[rev-vdW-DF2] reaction Ta(HN(CH3)2)(N(CH3)2)4N* → Ta(N(CH3)2)4N* + HN(CH3)2* on N-terminated ε-TaN(10-11) (remark: this method missed its lab check): activation barrier from the adsorbed reactant = 0.15 eV
[optB88-vdW//rev-vdW-DF2] dissociation of adsorbed Mo(PF₃)₅ into adsorbed Mo(PF₃)₄ and PF₃ on the Si-terminated (112) surface of tetragonal MoSi₂ (remark: the same calculation in rev-vdW-DF2 missed its lab check): activation barrier from the adsorbed reactant = 1.29 eV
[r²SCAN+rVV10//rev-vdW-DF2] the reaction SiHF* → SiH* + F* on Si-terminated CoSi2(111) (remark: the same calculation in rev-vdW-DF2 missed its lab check): activation barrier from the adsorbed reactant = 1.05 eV
[r²SCAN+rVV10//rev-vdW-DF2] transfer of one H atom from adsorbed cyclo[CH₂CH₂CH₂CH₂CH₂CH] to the surface, giving cyclo[CH₂CH₂CH₂CH₂CHCH]*, on the aluminum-terminated (110) facet of Al₃Ti (remark: the same calculation in rev-vdW-DF2 missed its lab check): activation barrier from the adsorbed reactant = 1.27 eV
[r²SCAN+rVV10//rev-vdW-DF2] the reaction AlBrI3* → AlI3* + Br* on Al-terminated γ-TiAl(110) (remark: the same calculation in rev-vdW-DF2 missed its lab check; the slab's lower magnetic state isn't used; a reactant or product has no intact minimum): activation barrier from the adsorbed reactant = 0.67 eV
[r²SCAN+rVV10//rev-vdW-DF2] the reaction CH3CHCH2N(CH3)CH3* → CH3CHCH2* + N(CH3)2* on Al-terminated θ-CuAl2(001) (remark: the same calculation in rev-vdW-DF2 missed its lab check): activation barrier from the adsorbed reactant = 1.21 eV
[r²SCAN+rVV10//rev-vdW-DF2] dissociation of adsorbed SiF₃CH₃ into adsorbed CH₃ and SiF₃ on Si-terminated C49 TiSi₂(021) (lattice parameters a < c < b) (remark: the same calculation in rev-vdW-DF2 missed its lab check): activation barrier from the adsorbed reactant = 1.93 eV, energy of the transition state relative to the gas-phase reactant = 1.63 eV
[rev-vdW-DF2] the reaction Al(C2H5)3I* → Al(C2H5)2I* + C2H5* on Al-terminated Al3Ta(110) (remark: this method missed its lab check; the saddle is mainly another motion than the bond's breaking): activation barrier from the adsorbed reactant = 0.40 eV
[optB88-vdW//rev-vdW-DF2] CH₃OH(ads) → CH₂OH(ads) + H(ads) on NiSi(111) with mixed Ni/Si termination (remark: the same calculation in rev-vdW-DF2 missed its lab check): activation barrier from the adsorbed reactant = 1.67 eV, energy of the transition state relative to the gas-phase reactant = 0.83 eV
[r²SCAN+rVV10//rev-vdW-DF2] the reaction Co(acac)2* → Co(acac)* + acac* on Al/Co-terminated CoAl(110) precovered with 5.0 CH3 per nm², 1.6 nm² cell, acac: acetylacetonate (remark: the same calculation in rev-vdW-DF2 missed its lab check on clean surfaces' barriers; the energy of spin polarization is rev-vdW-DF2's; the layer rearranges into a higher form than its reference, and a lower one may exist; getting through the layer probably has a higher barrier; only an estimate, as no saddle converged; the slab's lower magnetic state isn't used; may be off by tenths of an eV, from the treatment of spin; may be bound too weakly, as this method favours another spin): activation barrier from the adsorbed reactant = 0.80 eV
[optB88-vdW//rev-vdW-DF2] the reaction Pt(CH3)3(Cp)* → Pt(CH2)(CH3)2(Cp)* + H* on Si-terminated PtSi(011) (axes b < a < c) (remark: the same calculation in rev-vdW-DF2 missed its lab check): activation barrier from the adsorbed reactant = 1.19 eV, energy of the transition state relative to the gas-phase reactant = 0.28 eV
[rev-vdW-DF2] surface reaction SiSiSi_ads → Si₂_ads + Si_ads on single-crystal Ir(111) (remark: this method missed its lab check; an adsorbate's atoms are at most weakly bonded to each other; the barrier may be too low, as DFT didn't follow the whole path; a reactant or product has no intact minimum): activation barrier from the adsorbed reactant = 0.42 eV